Calculated properties

LDA run on trigonal Sb4TeSe3Br4 [P3m1, no. 156] finished: elastic modulus C33 = 34.89 GPa, elastic modulus C44 = 14.80 GPa, maximum phonon frequency at Γ (simulation cell) = 212.5 cm-1, ΔH_mix relative to SbTeBr (P3m1) and SbSeBr (P3m1) = 3.422 meV/atom, ν_VRH = 0.269